Calculated properties

The band of the bend of OH bonded to Hf (mixed with the torsion of OH bonded to Si; one mode per cell) at the reacting site after the step Hf-O-H* + TiCl4 → Hf-O-TiCl3* + HCl (earlier: HfCl4 binds at O-H and loses Cl as HCl, then H2O replaces the grafted group's Cl with OH, releasing HCl (three times)) on hydroxylated (101) face of α-cristobalite SiO₂ with 4.9 OH nm⁻² present as single silanols (1.6 nm² supercell) was studied in PBEsol (remark: such values missed their lab check in r2SCAN+rVV10; the product may have lower forms), where its harmonic wavenumber equals 486 cm-1.